Simulation summary

Within DFT-PBEsol, interstitial N at the metastable form of the coincidence interface of IrAl(110) with O-terminated α-quartz SiO2(0001) (one solute atom per 1.27 nm², matched at 10:6 surface cells, rotated by 0°, SiO2 strained by 1.4% and -0.6%) (remark: not checked against measurements; an idealized interface, with no sites tried inside the SiO2; the partner has distorted; the clean interface may be only metastable) is found to have a segregation energy from an interstitial site in bulk IrAl (negative if bound) (most stable site) of -3.58 eV.
Within DFT-r2SCAN, interstitially dissolved H at the [1-10] symmetric tilt Σ3 (112) grain boundary in CsCl-type IrAl (most stable interstitial site, one solute atom per 0.88 nm²) (remark: not checked against measurements) is found to have a segregation energy from an interstitial site in bulk IrAl (negative if bound) of -1.05 eV.